First-principles data

Rb2LiVS4 (space group Fddd, #70), Ti substituting for vanadium, 1 out of 4 by PBEsol → energy of substitution 0.2 eV
CaAg2GaS4 (space group I-42m, #121), Te substituting for S, 1 out of 16 by MACE-MPA-0 (machine-learned potential) → energy of substitution 0.5 eV
MnAu5Al (space group P4/mmm, #123), Zn substituting for Mn, 1 out of 4 by r2SCAN → energy of substitution 0.4 eV
KCuS (space group Pnma, #62), Pb substituting for Cu, 1 out of 8 by LDA (remark: doubtful: it includes the strain energy of another functional's geometry) → energy of substitution 0.9 eV
ZrNi4Ag (space group F-43m), Au substituting for Ag, 1 in 4 by AM05 (remark: doubtful: it includes the strain energy of another functional's geometry) → energy of substitution -0.6 eV
NiGa4Al (space group I4/mcm), Zn substituting for Ga, 1 in 16 by PET-MAD-S 1.6 (machine-learned potential) → energy of substitution 0.0 eV
ZrAuGa2 (space group P4/mmm, #123), Cd substituting for Ga, 1 out of 16 by r²SCAN+SOC (remark: doubtful: it includes the strain energy of another functional's geometry) → energy of substitution 0.6 eV
Mo3NiB3 (space group Cmcm, #63), Ta substituting for Mo (15-fold site), 1 out of 18 by SevenNet-l3i5 (machine-learned potential) → energy of substitution -0.6 eV